We ran r2SCAN on tetragonal Zr5Co (space group #123) (fixed Ti5Co cell) and found that its lowest optical phonon at the zone centre (negative if imaginary) is 84.96 cm⁻¹.
We ran r2SCAN on InAl5N4As2 (space group R3) (+1.6% biaxial strain in the (0001) plane) and found that its lowest optical phonon at the zone centre (negative if imaginary) is 93.24 cm⁻¹, its mean electronic relative permittivity is 6.377 and its long-wavelength refractive index (mean over directions) is 2.525.
When orthorhombic La2ScSi2 (space group #71) is calculated with PBEsol, the lowest optical phonon at the zone centre (negative if imaginary) is 96.78 cm⁻¹, the electron-phonon coupling constant λ is 0.354 and the electrons' mean free path at 300 K is 3.764 nm.
We ran PET-OMat-S (machine-learned potential) on tetragonal MnRh2Al3 (space group #123) (fixed MnCo2Al3 cell) and found that its lowest optical phonon at the zone centre (negative if imaginary) is 137.0 cm⁻¹.
We ran PBEsol on Ir4PdPt3 (space group I4/mmm) and found that its lowest optical phonon at the zone centre (negative if imaginary) is 76.84 cm⁻¹.
When ScBr2I (space group C2/m) is calculated with r2SCAN+rVV10, the lowest optical phonon at the zone centre (negative if imaginary) is -198.1 cm⁻¹.
When rhombohedral Mg2Be3STe4 (space group #160) is calculated with r2SCAN, the lowest optical phonon at the zone centre (negative if imaginary) is 28.21 cm⁻¹.
We ran PET-OMat-S (machine-learned potential) on Ti2Bi (space group I4/mmm) and found that its lowest optical phonon at the zone centre (negative if imaginary) is 65.32 cm⁻¹.
We ran PBEsol on orthorhombic IrGaS (space group #31) and found that its lowest optical phonon at the zone centre (negative if imaginary) is 93.70 cm⁻¹.
When hexagonal Sr3ZnAl3Si2 (space group #189) is calculated with MACE-MPA-0 (machine-learned potential), the lowest optical phonon at the zone centre (negative if imaginary) is 62.90 cm⁻¹.
When orthorhombic Mg3ZnO4 (space group #65) (at 2 gigapascals) is calculated with PBEsol, the lowest optical phonon at the zone centre (negative if imaginary) is 159.7 cm⁻¹, the mean lattice thermal conductivity at 300 K is 20.25 W/(m K) and the mean lattice thermal conductivity at 300 K with a single isotope of each element is 21.11 W/(m K).
When tetragonal CuHg2InSe4 (space group #121) (fixed CuHg2GaSe4 cell) is calculated with N12, the lowest optical phonon at the zone centre (negative if imaginary) is 30.39 cm⁻¹.